{"formula": "p(2×2)-O/Ir(111) (0.25 ML, fcc hollow)", "case": "surface Ir atom (bonded to 9 Ir, and to C of the adsorbate; 1.2 Å below the adsorbate-free surface's top heavy atom) beside intact adsorbed CpH, surface concentration Γ = 0.98 nm⁻²", "xc": "r2SCAN ΔSCF on r2SCAN+rVV10 geometries", "remark": "its lab check passed, but had no case like this; a bond of the surface opens", "core-level Ir 4f7/2 binding energy (from the Fermi level, calibrated to one measured line) [eV]": 60.60, "core-level Ir 4f7/2 binding-energy shift (relative to the substrate's own line) [eV]": -0.21, "initial-state part of the Ir 4f7/2 shift (relative to the substrate's own line) [eV]": -0.31, "final-state (screening) part of the Ir 4f7/2 shift (relative to the substrate's own line) [eV]": 0.10}